Calculated properties

Formula  System  Method  Remark  ΔG‡ at 25 °C (maximum rise in G from the reactants or any prior minimum) [kJ/mol]  log10 of the Eyring rate constant per bond (s⁻¹) at 25 °C and 1 M preassociated etchant
the aqueous cleavage of the Si-O bond of Si(OSiH3)2F-OSiH3 (a cluster model of SiO2) by HF2⁻ with NH4⁺  3 further explicit waters, etchant at 1 mol/L, its parts already together, associative path  ωB97M-V/SMD//B3LYP-D4  this method missed its lab check  53.7  3.4